{"formula": "BaIrF6", "sg": "R-3m", "case": "La substituting for Ba, 1 in 8", "xc": "vdW-DF2", "remark": "doubtful: it includes the strain energy of another functional's geometry", "energy of substitution [eV]": -2.17}
{"formula": "Bi₃AsS₆", "sg": "Cmc2₁", "case": "substitutional Sb on the S site (Sb_S) (next to 1 As and 3 Bi), 1/24 substitution", "xc": "r2SCAN+D3(BJ)-ATM", "energy of substitution [eV]": 1.88}
{"formula": "full-Heusler FeCo₂Ge", "case": "substitutional Mo on the Fe site (Mo_Fe), 1/8 substitution", "xc": "DFT-r2SCAN", "energy of substitution [eV]": 0.92}
{"formula": "LaAlGe", "sg": "P63/mmc", "case": "Si substituting for Al, 1 in 12", "xc": "PET-OMat-S (machine-learned potential)", "energy of substitution [eV]": 0.21}
{"formula": "Ti₃Fe₈Al", "sg": "P3m1", "case": "substitutional Ta on the Ti site (Ta_Ti) (next to 1 Al, 12 Fe and 3 Ti), 1/9 substitution", "xc": "DFT-PBEsol", "energy of substitution [eV]": 0.23}
{"formula": "Sc₃GeN₂", "sg": "P6₃/mmc", "case": "substitutional C on the N site (C_N), 1/12 substitution", "xc": "r2SCAN+D3(BJ)-ATM", "remark": "doubtful: it includes the strain energy of another functional's geometry", "energy of substitution [eV]": 2.66}
{"formula": "Sr₂Ag₃AlSn₄", "sg": "C222", "case": "substitutional Eu on the Sr site (Eu_Sr), 1/6 substitution", "xc": "SOGGA", "remark": "doubtful: it includes the strain energy of another functional's geometry", "energy of substitution [eV]": -0.04}
{"formula": "SnGe3", "sg": "Cm", "case": "B substituting for Ge (site 10 of 12), 1 in 36", "xc": "DFT-r2SCAN", "energy of substitution [eV]": 1.41}
{"formula": "tetragonal scheelite BiVO₄", "case": "substitutional P on the Bi site (P_Bi), 1/4 substitution", "xc": "DFT (LDA)", "remark": "doubtful: it includes the strain energy of another functional's geometry", "energy of substitution [eV]": 2.52}
{"formula": "HfZr3STe7", "sg": "P3m1", "case": "Ti substituting for Hf, 1 in 4", "xc": "MACE-MPA-0 (machine-learned potential)", "remark": "doubtful: it includes the strain energy of another functional's geometry", "energy of substitution [eV]": 0.40}
{"formula": "stannite Cu₂HgSnSe₄", "case": "substitutional Au on the Cu site (Au_Cu), 1/8 substitution", "xc": "optPBE-vdW", "remark": "doubtful: it includes the strain energy of another functional's geometry", "energy of substitution [eV]": 0.68}
{"formula": "Rb₅Co₂O₄", "sg": "P1̄", "case": "substitutional Ir on the Co site (Ir_Co) (3-fold site), 1/8 substitution", "xc": "DFT-PBEsol", "energy of substitution [eV]": 1.53}